Cr₃Fe₂O₁₂(011̄2) slab in R3̄ by r2SCAN+U+rVV10 => surface energy 0.36 J/m²
PtGe3O8 in P-421m, (100) surface by r2SCAN => surface energy 1.42 J/m²